Mo [Im-3m, no. 229], (100) cleavage through a layer of substitutional Nb on Mo sites, Γ_Nb = 2.52 nm⁻² (1 per 4 primitive 2D cells), cell charge q = 0, cleaved between atomic planes spaced by 1.58 Å / r2SCAN+rVV10 on r2SCAN geometries (remark: not checked against measurements; may be of another magnetic state; r2SCAN probably overstates the clean faces' magnetism) / relaxed work of separation W_sep (both surfaces combined) 7.43 J/m2
Cu [Fm-3m, no. 225], (100) cleavage through a layer of substitutional Ir on Cu sites, Γ_Ir = 3.92 nm⁻² (1 per 4 primitive 2D cells), cell charge q = 0, cleaved between atomic planes spaced by 1.79 Å / r²SCAN (remark: not checked against measurements) / relaxed work of separation W_sep (both surfaces combined) 3.86 J/m2
BeO (beryllium oxide) [P63mc, no. 186], brittle cleavage parallel to the (0001) crystallographic plane, wurtzite, cleavage between layers spaced by 1.65 Å, complementary Be- and O-terminated faces / r2SCAN+rVV10 on r2SCAN geometries (remark: not checked against measurements; may depend on the slab's thickness) / Griffith work of fracture after relaxation in a 1×1 in-plane cell (both fracture surfaces together) 9.40 J/m2 / ideal work of separation W_sep to create two unrelaxed surfaces 10.21 J/m2
KTaO3 (potassium tantalum oxide) [Pm-3m, no. 221], brittle cleavage parallel to the (100) crystallographic plane, cubic perovskite structure, cleaved across a 2.00 Å interlayer gap, exposing an K,O layer on one surface and an Ta,O layer on the opposite surface / HSE06 on r2SCAN geometries (remark: not checked against measurements; may depend on the slab's thickness) / Griffith work of fracture after relaxation in a 1×1 in-plane cell (both fracture surfaces together) 2.31 J/m2
P [Cmce, no. 64], brittle cleavage parallel to the (001) crystallographic plane, black-phosphorus-type structure, axes a < c < b, with a stepped cut in a cell of 3.30 × 10.68 Å / optB88-vdW on rescaled r2SCAN+rVV10 geometries (remark: not checked against measurements) / relaxed work of separation (both faces together, for the lowest structure found in r2SCAN+rVV10) 0.951 J/m²
LiTaO3 (lithium tantalum oxide) [R3c, no. 161], brittle cleavage parallel to the (10-11) crystallographic plane, LiNbO3 prototype, corrugated fracture plane with 0.60 Å of interlocking, O termination on both faces / PBEsol on rescaled r2SCAN geometries (remark: not checked against measurements; may depend on the slab's thickness; the slab may have begun to change phase, so it may depend on the thickness) / Griffith work of fracture after relaxation in a 1×1 in-plane cell (both fracture surfaces together) 2.88 J/m2
Ru [P63/mmc, no. 194], (0001) cleavage through a layer of substitutional Cu on Ru sites, 15.79 Cu atoms/nm² (1 per primitive in-plane cell), charge-neutral supercell, cleaved between atomic layers 2.13 Å apart / r2SCAN+rVV10 on r2SCAN geometries (remark: not checked against measurements) / relaxed work of separation W_sep (both surfaces combined) 4.54 J/m2
AlSb [F-43m], cleavage on the (111) plane, cut between atomic planes 2.67 Å apart, with Al outermost on one side and Sb on the other / r2SCAN+rVV10 on r2SCAN geometries (remark: not checked against measurements; the clean faces are a reconstruction, which may need heat to form; may depend on the slab's thickness) / Griffith work of fracture after relaxation in a 1×1 in-plane cell (both fracture surfaces together) 2.24 J/m2